## orthorhombic BeSiAsP [I2₁2₁2₁], wavelength: 940, thickness: 600, diameter: 5, bias: 1.2, gap: HSE06, bands: hse06
a photodiode's simulation (drift-diffusion, with HSE06's gap and carriers and r²SCAN's spectrum) results
QE at 940 nm: 0.00 %
efficiency-bandwidth product: 0.00 GHz